Computed values

Sn3BiTe4 (space group R-3m), point defect Sn_{i}^{0}, relative to the pure elements, supercell of 32 atoms by GGA-PBEsol -> formation energy 1.9 eV
Mn2FeSn (110) (space group F-43m), film 8.4 angstroms in thickness by r²SCAN+rVV10 -> density of states within about 0.2 eV of the Fermi level 0.598 states/eV per atom, spin polarisation near the Fermi level -33.28 %, largest spin moment on one atom 4.115 μB
Y2OsNiGe4 (space group Pm) by HSE06 (remark: doubtful: this method may have relaxed the cell to another structure than the given one) -> volume 19 Å³ per atom
CrMn2C (space group Cmcm) by MACE-MPA-0 (machine-learned potential) (remark: without LO-TO splitting) -> highest zone-center phonon frequency 547 cm⁻¹